DFT results

## gas-phase dissociative ionization e⁻ + GaMeBr2 → GaBr2⁺ + CH3 + 2 e⁻
CCSD(T)//ωB97X-D3(BJ) results
remark: not checked against measurements
thermodynamic threshold energy at 0 K: 10.95 eV